Calculated properties

According to r2SCAN meta-GGA, Ti6CuGa (space group #139) has a magnetic moment of 0.00 μB/atom. At the r2SCAN meta-GGA level, MnCo4Ir2B5 (space group #164) shows a magnetic moment of 0.00 μB/atom. According to r2SCAN+U, CoCrZrO5 (space group #9) has an E_f of -2.43 eV/atom. At the r2SCAN+rVV10 level, YCu5S4 (space group #33) shows a volume per atom of 16.6 Å^3/atom.